Simulation summary

NdThOs3Si3 in P4/nmm by r²SCAN -> volume 18.6 Å^3/atom
BeP2O6 in P6222 by r²SCAN -> electronic dielectric permittivity ε_el (r2SCAN meta-GGA) 1.65